| Compound | Symmetry | System | Method | Remark | Result |
|---|---|---|---|---|---|
| molecular N2 interstitial defect in amorphous InZnO (In/Zn = 1/1) | - | at a site beside a void where it rests at charge 0 as an N2 molecule, with N bonded to In at 2.41 Å, and N bonded to no metal, Fermi level at the conduction band minimum, against N2 gas | r2SCAN meta-GGA | a learned potential made the glass; not checked against measurements; without dispersion; one site in one model | defect formation energy E^f[X^q] for q = 0 1.13 eV |
| an O vacancy near the interface of amorphous HfO2 on amorphous InGaZnO4 | - | 2.7 Å into the amorphous InGaZnO4 from interface 1, at a site bonded to 1 Ga + 1 In + 1 Zn, Fermi level at the VBM of amorphous InGaZnO4, against O2 molecules | r2SCAN meta-GGA | one site in one model; not checked against measurements | E^f (q = +1) 1.65 eV; E^f (q = 0) 3.24 eV |
| CHCCHCHC adsorbed on the W(110) surface | - | - | r2SCAN+rVV10//rev-vdW-DF2 | the same calculation in rev-vdW-DF2 missed its lab check | ΔE_f [CH4(g)/H2(g) reference] 3.12 eV |
| SiClCH2CHCH2 adsorbed on Ni-terminated δ-Ni2Si(100) (axes b < a < c) | - | - | r2SCAN+rVV10//rev-vdW-DF2 | the same calculation in rev-vdW-DF2 missed its lab check | E_f (vs. CH4(g), SiH4(g), HCl(g), H2(g)) 0.16 eV |
| interstitial Cl in amorphous In-Ga-Zn oxide (In:Ga:Zn = 2:1:2) | - | at a site where it rests at charge -1 as a chloride ion, with Cl bonded to Zn at 2.33 Å, In at 2.78 Å, Fermi level at the conduction band minimum, against ½Cl2 | HSE06 hybrid DFT | a learned potential made the glass; not checked against measurements; one site in one model | defect formation energy E^f[X^q] for q = -1 -1.05 eV |
| one added water molecule (whole or as two hydroxyls) in amorphous In-Zn oxide (In:Zn = 2:1) | - | at a site beside a void where it rests at charge 0 as two hydroxyls, with O bonded to Zn at 1.99 Å, In at 2.29 Å, In at 2.33 Å, and O bonded to Zn at 1.94 Å, Zn at 2.06 Å, In at 2.37 Å, Fermi level at the conduction band minimum, against water vapour | r2SCAN meta-GGA | a learned potential made the glass; not checked against measurements, and a related check on crystals missed; without dispersion; one site in one model; includes a lasting rearrangement of the glass | defect formation energy E^f[X^q] for q = 0 -1.25 eV |
| cyclo[CCCHCHCHCH] adsorbed on Si-terminated C54-TiSi2(111) | - | - | optB88-vdW//rev-vdW-DF2 | the same calculation in rev-vdW-DF2 missed its lab check | ΔE_f [CH4(g)/H2(g) reference] 6.18 eV |
| Ta((CH3)3CNH2)(NH2) adsorbed on N-terminated ε-TaN(10-11) | - | - | rev-vdW-DF2 | this method missed its lab check | formation energy ΔE_f with respect to solid tantalum and gaseous CH4, NH3 and H2 0.33 eV |
| near-interface oxygen vacancy in a-SiO2/a-InGaZnO4, structural model 2 | - | 2.1 Å into the amorphous InGaZnO4 from interface 2, at a site bonded to 1 Ga + 2 In + 1 Zn, Fermi level at the VBM of amorphous InGaZnO4, against O2 molecules | HISS | one site in one model; not converged with the cell's size; a lower structure may be missing; not checked against measurements | E^f (q = +2) -3.26 eV |
| V_O near the Al2O3/4H-SiC(0001) interface | - | 2.2 Å into the amorphous Al2O3 from interface 2, the C face, (000-1), of 4H-SiC against Al2O3, at a site bonded to 3 Al, Fermi level at the VBM of 4H-SiC, against O2 molecules | HISS | one site in one model; includes a wider rearrangement of the stack; not converged with the cell's size; a lower structure may be missing; not checked against measurements | E^f (q = +2) 2.27 eV |
| ZrN | Fm-3m, #225 | neutral V_{N} center, rich limits set by the pure elements or spontaneous vacancies, ignoring other compounds | r2SCAN meta-GGA | not checked against measurements | defect formation energy (Zr-rich) 0.00 eV; defect formation energy (N-rich) 2.22 eV |
| Si(CH3)2(OC(CF3)(CHC(CF3)(O))) on Ru(0001) | - | - | r2SCAN+rVV10//rev-vdW-DF2 | the same calculation in rev-vdW-DF2 missed its lab check | formation energy w.r.t. CH4(g), SiH4(g), H2O(g), HF(g) and H2(g) 6.65 eV |